Simulation summary

Q: What does HISS give for Zr on C's site in C in Fd-3m (net spin 1 μB at charge +1 and 0 μB at charge 0) (remark: such values missed their lab check)?
A: The emission width at 0 K (electron capture at charge +1) is 0.31 eV and the emission width at 0 K (hole capture at charge 0) is 0.32 eV.

Task: estimate the DFT-HSE06 result for a tungsten dopant on an aluminum site in alpha-Al<sub>2</sub>O<sub>3</sub> in #167 (net spin moment: 1 μB for charge +2, 2 μB for charge +1) (remark: a lower state was found; such values missed their lab check).
Answer: emission width at 0 K (electron capture at charge +2) 0.76 eV and emission width at 0 K (hole capture at charge +1) 0.71 eV

Q: What does HISS give for a hydrogen interstitial paired with a silicon-site vacancy in β-Si<sub>3</sub>N<sub>4</sub> (net spin moment: 1 μB for charge 0, 0 μB for charge -1) (remark: such values missed their lab check)?
A: The emission width at 0 K (electron capture at charge 0) is 0.70 eV.

Q: What does DD-r2SCAN give for Ba on Hf's site next to interstitial H in monoclinic HfO2 in P21/c (net spin 1 μB at charge -2 and 0 μB at charge -3) (remark: one charge is never the lowest (negative U); the host also self-traps holes; such values missed their lab check)?
A: The emission width at 0 K (hole capture at charge -3) is 0.50 eV.